First-principles data

decomposition of surface-bound SiH3F to surface-bound SiH3 and fluorine adatom on Ir(100) by optB88-vdW//rev-vdW-DF2 (remark: the same calculation in rev-vdW-DF2 missed its lab check; it probably has a faster way to split; only an estimate, as no saddle converged; a reactant or product has no intact minimum) => transition-state energy relative to the gas-phase reactant -0.22 eV
CH3CH2OH(ads) → CH2CH2OH(ads) + H(ads) on MeCp-covered Ru(0001) (1.9 MeCp/nm²), slab area 1.59 × 10⁻¹⁴ cm² per cell by r2SCAN+rVV10//rev-vdW-DF2 (remark: the same calculation in rev-vdW-DF2 missed its lab check on clean surfaces' barriers; any barrier to entering the layer is left out) => transition-state energy relative to the gas-phase reactant 0.02 eV
decomposition of adsorbed RhCl(PF3)2 to adsorbed RhCl(PF3) and adsorbed PF3 on Rh(211) with 11.2 preadsorbed H atoms per nm², slab area 1.78 × 10⁻¹⁴ cm² per cell by RPBE//rev-vdW-DF2 (remark: an earlier saddle may be higher; a reactant or product has no intact minimum) => transition-state energy relative to the gas-phase reactant -1.18 eV
reaction Mo(CH2CHCH2)Cp(CO)2* → MoCp(CO)2* + CH2CHCH2* on Mo(321) precovered with 10.8 NH per nm², slab area 1.67 × 10⁻¹⁴ cm² per cell by rev-vdW-DF2 (remark: this method missed its lab check on clean surfaces' barriers; only an estimate, as no saddle converged) => transition-state energy relative to the gas-phase reactant 0.61 eV